First-principles data

Task: estimate the r2SCAN+rVV10 result for Al₂YLa(1 1 0) (space group P4/mmm, tetragonal) (film thickness 15.5 Å).
Answer: surface energy 1.2 J/m2

Q: What does HSE06 give for Cu₂UP₂(112̄0) (space group P3̄m1, trigonal) (film thickness 3.8 Å) (remark: doubtful: it includes the strain energy of another functional's geometry)?
A: The surface energy is 1.0 J/m2.

Task: estimate the PBEsol result for Mo₃W₄(0 0 1) (space group C2/m, monoclinic) (film thickness 5.2 Å).
Answer: surface energy 4.1 J/m2

Task: estimate the r2SCAN+rVV10 result for Ni₃Te₂Se₄(0 1 0) (space group C2/m, monoclinic) (film thickness 3.7 Å) (remark: doubtful: it includes the strain energy of another functional's geometry).
Answer: surface energy 0.7 J/m2

Task: estimate the r2SCAN+rVV10 result for the (100) surface of CoTi2Ge2 (space group P4/mbm) (9.1 Å film).
Answer: surface energy 2.1 J/m2

Task: estimate the rev-vdW-DF2 result for CuAg₂SbSe₄(1 0 0) (space group I4̄2m, tetragonal) (film thickness 8.6 Å) (remark: doubtful: it includes the strain energy of another functional's geometry).
Answer: surface energy 0.5 J/m2

Task: estimate the PET-OMAD-S (machine-learned potential) result for BiTeS(0 1 0) (space group C2/m, monoclinic) (film thickness 8.5 Å).
Answer: surface energy 0.3 J/m2

Task: estimate the SCAN result for the (101) surface of rutile SnO2 (space group P42/mnm) (8.0 Å film) (remark: doubtful: it includes the strain energy of another functional's geometry).
Answer: surface energy 1.8 J/m2

Task: estimate the HSEsol result for SrSbAsO₆(112̄0) (space group P312, trigonal) (film thickness 7.7 Å) (remark: doubtful: it includes the strain energy of another functional's geometry).
Answer: surface energy 1.2 J/m2

Task: estimate the HSE06 result for ordered Hf₀.₂₅Zr₀.₇₅N(1 1 0) (space group P4/mmm, tetragonal) (film thickness 6.8 Å) (remark: doubtful: it includes the strain energy of another functional's geometry).
Answer: surface energy 1.5 J/m2

Q: What does r2SCAN+rVV10 give for Rh₄MnHf₅(1 0 1) (space group P4/mmm, tetragonal) (film thickness 9.4 Å) (remark: doubtful: it includes the strain energy of another functional's geometry)?
A: The surface energy is 2.8 J/m2.

Task: estimate the r2SCAN result for AlCu₂Ag(1 0 0) (space group Pmmn, orthorhombic) (film thickness 8.6 Å).
Answer: surface energy 1.3 J/m2

Task: estimate the PBEsol result for AlGa₄N₂P₃(112̄0) (space group R3m, rhombohedral) (film thickness 5.4 Å).
Answer: surface energy 0.8 J/m2

Task: estimate the HISS result for GaRhY(0 1 0) (space group Pnma, orthorhombic) (film thickness 6.4 Å) (remark: doubtful: it includes the strain energy of another functional's geometry).
Answer: surface energy 1.4 J/m2

Task: estimate the MACE-MPA-0 (machine-learned potential) result for Sc₄CN(0 1 0) (space group C2/m, monoclinic) (film thickness 8.1 Å).
Answer: surface energy 1.6 J/m2

Q: What does r2SCAN+D3(BJ)-ATM give for the (001) surface of ScAsSe (space group Pnma) (13.6 Å film)?
A: The surface energy is 0.9 J/m2.